| compound | symmetry | theory | formation energy from the elements [eV atom⁻¹] |
|---|---|---|---|
| cerium niobium oxide (CeNb₃O₉) | Pna2₁, no. 33 | r2SCAN | -3.12 |
| Na₆CrO₄(O₂)₂ | P2₁/m, no. 11 | HSE06 | -1.35 |
| manganese cobalt ruthenium boride (Mn₂Co₈Ru₁₀B) | R-3m, no. 166 | r2SCAN | 0.15 |
| TaNbNi6 | P-6m2 | r2SCAN | -0.29 |
| Mg₃Ga₈Al₂Sn₃P₁₆ | Pmn2₁, no. 31 | r2SCAN | -0.48 |
| CsRh8Al6Te2 | P4/mmm | r2SCAN | -1.00 |
| molybdenum silicide (Mo₃Si₄) | I4/mmm, no. 139 | r2SCAN | -0.41 |
| barium gold iodide (Ba₃AuI₅) | Pnma, no. 62 | r²SCAN+rVV10 | -1.83 |
| O3-NaScO2 | R-3m | r²SCAN+rVV10 | -3.16 |
| silver zirconium oxide (Ag₃Zr₂O₆) | P-31m, no. 162 | r2SCAN | -2.00 |
| MgZnAl₂GeTe₃ | Pc, no. 7 | HSE06 | -0.52 |
| palladium antimonide (Pd₄Sb) | R-3m, no. 166 | r2SCAN | -0.33 |
| barium bismuth tantalum oxide (Ba₂Bi₃TaO₁₂) | P-31m, no. 162 | r²SCAN+rVV10 | -1.96 |
| Cu2Ta4O11 | P21/c | r2SCAN | -2.60 |
| cesium vanadium oxide (Cs₃VO₄) | Pnma, no. 62 | r2SCAN | -2.36 |
| ZrIrAl intermetallic | Pnma, no. 62 | r2SCAN | -1.02 |
| CsLaTe2 | Cmcm | r²SCAN+rVV10 | -1.72 |
| magnesium zinc titanium sulfide (Mg₁₁Zn₄TiS₁₆) | I-42m, no. 121 | r2SCAN | -1.43 |
| tantalum carbide (Ta₈C₇) | Fm-3m, no. 225 | r2SCAN | -0.67 |
| Zr₆Pt₇Ga₁₆ intermetallic | Fm-3m, no. 225 | r2SCAN | -0.66 |
| cesium sodium indium oxide (CsNaIn₂O₄) | R-3m, no. 166 | r²SCANh | -1.73 |
| Mg₄TiNbRh₄ intermetallic | Cmmm, no. 65 | r2SCAN | -0.58 |
| silver magnesium telluride (Ag₂Mg₃Te₄) | P-43m, no. 215 | r²SCAN+rVV10 | -0.66 |
| PtIn2Te2Se2 | P-3m1 | r²SCAN+rVV10 | -0.54 |